First-principles data

ordered PSBr₀.₅Cl₀.₅ in Pm, #6 / r2SCAN+D4 / enthalpy of formation -0.36 eV atom⁻¹
Li2SrNb2O7 in I4/mmm / r²SCAN / enthalpy of formation -2.92 eV atom⁻¹
AlZn₂PS₂ in Imm2, #44 / r2SCAN+rVV10 / enthalpy of formation -0.89 eV atom⁻¹
InPb₃S₃I in P3m1, #156 / r2SCAN+rVV10 / enthalpy of formation -0.60 eV atom⁻¹
BeSrPF in P4/nmm, #129 / r²SCAN / enthalpy of formation -2.13 eV atom⁻¹
K₂SiTe₃ in P1̄, #2 / r2SCAN+rVV10 / enthalpy of formation -0.77 eV atom⁻¹
TiBaF₆ in R3̄m, #166 / r²SCAN / enthalpy of formation -3.97 eV atom⁻¹
KTlSe in P4/nmm / r²SCAN / enthalpy of formation -0.83 eV atom⁻¹
TlPdRbAs₂ in Cmcm, #63 / r2SCAN+rVV10 / enthalpy of formation -0.38 eV atom⁻¹
OsLaH₆ in R3̄m, #166 / r²SCAN / enthalpy of formation -0.25 eV atom⁻¹
Ba4Ti3GeO12 in R3m / r²SCAN / enthalpy of formation -3.14 eV atom⁻¹
CuTaS2 in P63/mmc / r²SCAN / enthalpy of formation -0.86 eV atom⁻¹
ScTl₂LiCl₆ in Fm3̄m, #225 / r2SCAN+rVV10 / enthalpy of formation -1.95 eV atom⁻¹
LiPbF3 in R-3c / r²SCAN / enthalpy of formation -2.79 eV atom⁻¹
NbIn₂S₂ in R3m, #160 / LDA / enthalpy of formation -0.81 eV atom⁻¹
BaPb2S3 in Pmmn / r2SCAN+rVV10 / enthalpy of formation -1.25 eV atom⁻¹